Computed values

Ag4O3 (I41/amd) was studied in PBEsol, where its formation energy from the elements equals -0.07 eV atom⁻¹.

Within HSE06, AlTiIn2Sb2P2 (P1) (remark: doubtful: it includes the strain energy of another functional's geometry) is found to have a formation energy from the elements of -0.31 eV atom⁻¹.

Within PBEsol, VMgO3 (Cmcm) is found to have a formation energy from the elements of -2.57 eV atom⁻¹.

ordered Zn0.25Hg0.75Te (R3m) was studied in r2SCAN, where its formation energy from the elements equals -0.27 eV atom⁻¹.

ZnAuSr2 (Amm2) was studied in SCAN (remark: doubtful: it includes the strain energy of another functional's geometry), where its formation energy from the elements equals -0.60 eV atom⁻¹.

Al2GaPAs2 (Immm) was studied in PET-OMat-S (machine-learned potential), where its formation energy from the elements equals -0.16 eV atom⁻¹.

BiYO3 (R3c) was studied in LAK, where its formation energy from the elements equals -2.61 eV atom⁻¹.

Within HSE06, YLaSi2 (Pmc21) is found to have a formation energy from the elements of -0.85 eV atom⁻¹.